formula; space group; method; states at the Fermi level [per eV per atom]
Ca8Cu2Zn; Cm, No. 8; DFT (r2SCAN); 0.74